First-principles data

compound	symmetry	system	theory	remark	formation energy [eV]
Cu	Fm-3m	neutral Cu vacancy	r2SCAN meta-GGA	not checked against measurements	1.16